When the point defect Mo$_{Ge}$ in diamond-cubic germanium (space group Fd-3m, #227) (at the measured lattice, charge 0, spin 1, about Td symmetry, nucleus: Ge with 3 Ge at 2.45 Å and 1 Mo at 2.49 Å, 2.49 Å from the atom with the most spin, mean of 4 alike) is calculated with DD-PBE0 on HSE06 geometries (remark: the isotropic part lacks core polarization), the isotropic ⁷³Ge hyperfine constant is 13.7 MHz and the ⁷³Ge anisotropic hf coupling A$_{aniso}$ (A∥ = A$_{iso}$ + 2A_aniso) is 0.76 MHz.
When the point defect Cr$_{Ge}$ in rutile germanium dioxide (charge -1, spin 3/2, about D2h symmetry, nucleus: Ge with 6 O at 1.84 to 1.92 Å, 3.43 Å from the atom with the most spin, mean of 4 alike) is calculated with r2SCAN on HSE06 geometries (remark: the isotropic part lacks core polarization), the isotropic ⁷³Ge hyperfine constant is -1.58 MHz and the ⁷³Ge anisotropic hf coupling A$_{aniso}$ (A∥ = A$_{iso}$ + 2A_aniso) is -0.10 MHz.